Within r2SCAN+rVV10, one Ir atom adsorbed on the Cu(100) slab with an applied equibiaxial tensile strain of 1.5% is found to have a minimum adatom–Cu distance at the TS of the lowest-barrier hop of 2.30 angstrom, a z<sub>TS</sub> − z<sub>top</sub>(clean) for the lowest-barrier hop of 1.60 angstrom, an atoms-in-molecules (AIM) charge at the saddle point of the minimum-barrier hop of -0.41 e and an abs(μ<sub>spin</sub>) on the adatom (Hirshfeld, easiest-hop saddle) of 1.24 μB.